Crystal & Symmetry & Method & N(E) within ~0.4 eV of E_F [states/eV per atom] \\
\hline
nickel diphosphide & Pnnm, #58 & HISS & 0.106 \\